Computed values

Q: What does r2SCAN give for AlBN2 (P3m1)?
A: The electron effective mass is 0.49 m0.

Q: What does rSCAN give for the yttrium scandium oxide YScO3 (P3m1) (in the unit cell of LaScO3)?
A: The electron effective mass is 0.98 m0.

Task: estimate the PBE result for the yttrium indium nitride Y3In2N5 (R-3m).
Answer: electron effective mass 0.32 m0

Q: What does GFN1-xTB (tight binding) give for GeSi5C6 (P3m1) (+3% strain along the [11-20] axis, no transverse cell relaxation)?
A: The electron effective mass is 0.68 m0.

Task: estimate the LDA result for Zn2SSe (P3m1) ((0001)-plane biaxial strain: +2.25%).
Answer: electron effective mass 0.14 m0

Q: What does r2SCAN give for TaNO (C2/m) ((001)-plane biaxial strain: +0.8%)?
A: The electron effective mass is 1.21 m0.

Task: estimate the PBE+D3(BJ) result for the molybdenum tungsten sulfide Mo3WS8 (Pmm2) ((010)-plane biaxial strain: +1.6%) (remark: doubtful).
Answer: electron effective mass 0.64 m0

Task: estimate the PBE result for YLaAl2O6 (P-3m1).
Answer: electron effective mass 0.40 m0

Q: What does r2SCAN give for KHF2 (I4/mcm)?
A: The electron effective mass is 0.57 m0.

Q: What does PBEsol give for InGaAl3P5 (Imm2) (+2.4% biaxial strain in the (010) plane)?
A: The electron effective mass is 0.36 m0.

Q: What does vdW-DF2 give for the scandium niobium oxide ScNbO4 (P-4m2) (remark: doubtful)?
A: The electron effective mass is 0.63 m0.

Task: estimate the PBE result for the indium gallium nitride InGa5N6 (R3) (under biaxial strain of +1.6% in the (11-20) plane, other dimensions fixed).
Answer: electron effective mass 0.11 m0

Task: estimate the PBEsol result for GeSnSi4N8 (P1) (+2.4% uniaxial deformation along [100]).
Answer: electron effective mass 0.33 m0

Q: What does LDA give for the barium strontium fluoride BaSrF4 (P4/mmm)?
A: The electron effective mass is 0.53 m0.

Task: estimate the RPBE result for the gallium aluminum nitride Ga3AlN4 (Pm) (under biaxial strain of -3% in the (001) plane, other dimensions fixed).
Answer: electron effective mass 0.24 m0

Q: What does LDA give for wurtzite CdTe?
A: The electron effective mass is 0.06 m0.
Measurements on CdTe (cubic, F-43m) find an electron mass of 0.096 m_e.

Q: What does optB88-vdW give for the tungsten molybdenum telluride WMoTe4 (P-6m2) (under biaxial strain of -2.25% in the (0001) plane, other dimensions fixed)?
A: The electron effective mass is 0.42 m0.

Q: What does PBE+D4 give for α-quartz SiO2 ((0001)-plane biaxial strain: +1.5%)?
A: The electron effective mass is 0.50 m0.
In the lab, SiO2 (amorphous) shows an electron mass of 0.5 m_e (film, tunnelling effective mass, thermally grown thin oxide, Fowler-Nordheim tunnelling).

Task: estimate the PBE result for monoclinic Ga2S3 (Cc).
Answer: electron effective mass 0.24 m0

Q: What does PBEsol give for Rb2NaAgTi2O6 (C2) (+6.75% shear strain between [001] and [010])?
A: The electron effective mass is 0.90 m0.

Task: estimate the PBE result for Pb2TiSnO6 (Pmm2).
Answer: electron effective mass 0.39 m0

Task: estimate the PBEsol result for the rubidium lithium tantalum oxide RbLiTa2O6 (Pmm2) (+2% strain along the [100] axis, no transverse cell relaxation).
Answer: electron effective mass 0.48 m0

Task: estimate the PBE+D3(BJ) result for SnCdO2 (P4mm).
Answer: electron effective mass 0.37 m0

Task: estimate the PBEsol result for the magnesium zinc oxide MgZn3O4 (P3m1) ((0001)-plane biaxial strain: -2.4%) (remark: doubtful: the differences between the cells may be largely numerical noise or rounding).
Answer: electron effective mass 0.20 m0

Q: What does LDA give for SnPbSiO6 (P2)?
A: The electron effective mass is 0.51 m0.

Q: What does PBE give for the lanthanum lutetium oxide LaLuO3 (R-3c) (remark: doubtful)?
A: The electron effective mass is 0.64 m0.

Q: What does LDA+SOC give for Ga3P2As (P3m1) (under biaxial strain of +1.6% in the (0001) plane, other dimensions fixed)?
A: The electron effective mass is 0.06 m0.

Task: estimate the PBE result for CsPbBr2I (Amm2) (+1.5% uniaxial deformation along [100]).
Answer: electron effective mass 0.22 m0

Q: What does PBEsol give for the indium aluminum phosphide In7AlP8 (P-42m)?
A: The electron effective mass is 0.07 m0.

Task: estimate the PBEsol result for C5Si (P3m1) ((0001)-plane biaxial strain: -1.5%).
Answer: electron effective mass 0.41 m0

Q: What does PBE give for the barium calcium hafnium oxide BaCaHf2O6 (P4/mmm)?
A: The electron effective mass is 0.48 m0.

Q: What does PBE give for CsTlCl3 (Fm-3m) (+2% uniaxial strain along [111])?
A: The electron effective mass is 0.30 m0.